Calculations on BaPbZr₂O₆ (barium lead zirconium oxide) (space group Pmm2) (+1% biaxial strain in the (001) plane) with PW91 (remark: doubtful) yield a hole mass (harmonic mean over directions) of 1.605 m_e. Calculations on ordered ScGa₀.₅Al₀.₅O₃ (space group R3) (+3% biaxial strain in the (0001) plane) with PBEsol yield a hole mass (harmonic mean over directions) of 1.051 m_e, an energy relative to the unstrained cell of 23.15 meV/atom and a mean in-plane stress, positive in tension of 11.90 GPa. With optB88-vdW, we obtain for ordered In₀.₅Ga₀.₅S (space group P6̄m2) a hole mass (harmonic mean over directions) of 0.304 m_e, a shear modulus (Hill average) of 17.97 GPa, a Young's modulus (Hill average) of 44.71 GPa, an elastic constant C11 of 85.15 GPa and an elastic constant C12 of 25.36 GPa. With PBE+D3(BJ), we obtain for Cd7S3Se2Te2 (space group Imm2) (-1% biaxial strain in the (010) plane) a hole mass (harmonic mean over directions) of 0.180 m_e. Calculations on SnSi₂O₆ (space group C2) (-1% uniaxial strain along [001]) with rev-vdW-DF2 yield a hole mass (harmonic mean over directions) of 2.684 m_e, an energy relative to the unstrained cell of 0.300 meV/atom and a uniaxial stress, positive in tension of -0.684 GPa. Calculations on Cr₂GeO₄F₂ (space group Pnma) with r2SCAN+rVV10 (remark: not the ground state; doubtful) yield a hole mass (harmonic mean over directions) of 5.590 m_e. Calculations on B2NP (space group R3m) with PBE yield a hole mass (harmonic mean over directions) of 0.303 m_e. Calculations on ScInC₃N₆ (space group R3c) with LDA yield a hole mass (harmonic mean over directions) of 1.257 m_e. With revTPSS, we obtain for ordered Hf₀.₂₅Zr₀.₅Ti₀.₂₅O₂ (space group I4̄) (+3% uniaxial strain along [001], other dimensions held) a hole mass (harmonic mean over directions) of 1.605 m_e. With GLLB-SC, we obtain for ordered Ba₀.₅Sr₀.₅HfO₃ (space group P4/mmm) (+1% biaxial strain in the (100) plane) (remark: doubtful) a hole mass (harmonic mean over directions) of 1.636 m_e. Calculations on CsKAgBiBr₆ (space group F4̄3m) (+2.25% biaxial strain in the (110) plane, other dimensions held) with PBEsol yield a hole mass (harmonic mean over directions) of 0.364 m_e, an energy relative to the unstrained cell of 5.689 meV/atom and a mean in-plane stress, positive in tension of 1.144 GPa. With PBE, we obtain for ordered Ga₀.₇₅Al₀.₂₅As (space group Cm) (+4.5% uniaxial strain along [001]) a hole mass (harmonic mean over directions) of 0.585 m_e.